[optB88-vdW//rev-vdW-DF2] reaction Ti(N(CH3)2)2(NH2)Cl* + H* → Ti(N(CH3)2)2(NH2)* + HCl* on N/Ti-terminated TiN(100) (remark: the same calculation in rev-vdW-DF2 missed its lab check; the saddle is only one stage's, and another may be higher; freeing the products takes more than this barrier; DFT didn't follow the whole path; a reactant or product has no intact minimum): reaction barrier referenced to the separately adsorbed reactants = 2.46 eV
[r2SCAN with a full core hole] amorphous indium-gallium oxide (1:5 In:Ga), O atom (neighbours Ga at 1.84 Å (which has 4 O), Ga at 1.84 Å (4 O), Ga at 1.96 Å (5 O); 2.37 Å from the defect) at an O vacancy (charge +2; the missing O was bonded to 3 Ga; nearest metals Ga at 2.1 Å, Ga at 2.3 Å, Ga at 2.7 Å, Ga at 2.7 Å and Ga at 3.8 Å), 1 eV broadening, energy scale calibrated to ZnO's measured peak (remark: not checked against measurements; a learned potential made the glass): O K-edge σ_abs at peak 1 of 2 = 1.29 Mb, peak absorption cross section at the oxygen K edge (2nd peak out of 2) = 0.68 Mb
[DFT (r2SCAN)] amorphous indium zinc oxide (In:Zn = 2:1 in atomic ratio) with interstitial fluorine, charge -1, as a fluoride ion, with F bonded to Zn at 2.07 Å, In at 2.12 Å, Zn at 2.49 Å (remark: a learned potential made the glass): harmonic wavenumber of the highest localised defect vibration (host immobilised) = 423 1/cm, QTAIM charge of that F atom = -0.81 e
[DFT (r2SCAN)] Hf in P63/mmc, substitutional Ag solute on the Hf site at the (0001) deformation fault (I2) (remark: this method missed its lab check): Δγ per 1% of sites (dilute random solution estimate) = -18.0 mJ/m²